{"compound": "single Sn adatom on one-layer MoTe2", "method": "HSE06//r²SCAN+rVV10", "remark": "the same calculation in r2SCAN+rVV10 missed its lab check on barriers; functionals disagree on its spin", "lowest hopping diffusion barrier [eV]": 0.105}
{"compound": "a single Mg adatom on bare NiAl(110)", "method": "RPBE", "remark": "the same calculation in r2SCAN+rVV10 missed its lab check on barriers", "lowest hopping diffusion barrier [eV]": 0.247, "second-lowest directional hopping barrier for surface diffusion [eV]": 0.459}
{"compound": "lone Mg ad-atom on Zr(0001)", "method": "r²SCAN+rVV10", "remark": "this method missed its lab check on barriers; the slab's magnetism may be an artefact", "lowest hopping diffusion barrier [eV]": 0.036}
{"compound": "lone Sb ad-atom on Ta(100)", "method": "PBEsol", "remark": "the same calculation in r2SCAN+rVV10 missed its lab check on barriers", "lowest hopping diffusion barrier [eV]": 2.005}